Simulation summary

According to r2SCAN+SOC, p-type conduction in aluminium vanadate in #20 has a thermoelectric power (TEP) at 900 K with doping of 1e+18 per cubic centimetre of 847 μV/K, a thermoelectric power (TEP) at 900 K with doping of 1e+19 per cubic centimetre of 649 μV/K, a thermoelectric power (TEP) at 900 K with doping of 1e+20 per cubic centimetre of 450 μV/K and a thermoelectric power (TEP) at 900 K with doping of 1e+21 per cubic centimetre of 250 μV/K.
At the HSE06+SOC level, electrons in the conduction band of α-PbO2-type magnesium fluoride shows a maximum power factor divided by relaxation time at 300 K of 3.1 ×10¹⁰ W/(m K² s), a maximum power factor divided by relaxation time at 600 K of 8.5 ×10¹⁰ W/(m K² s) and a maximum power factor divided by relaxation time at 900 K of 16 ×10¹⁰ W/(m K² s).
At the DFT-r2SCAN level, EuBi2O4I in P4/mmm (at 600 K) shows a median mean free path (MFP) of heat-conducting phonons of 7.4 nm, a v_median of heat-carrying phonons of 2.0 km s⁻¹ and a τ_median of heat-conducting phonons of 4.5 ps.
According to r2SCAN+rVV10, Ca2MgAs2 in #36 (at 600 K) has an a-axis lattice thermal conductivity of a single 100 nm grain of 1.7 W/m·K, a lattice thermal conductivity along the b axis within a single 100 nm grain of 1.0 W/m·K and a phonon thermal conductivity in the c direction inside one 100 nm grain of 1.3 W/m·K.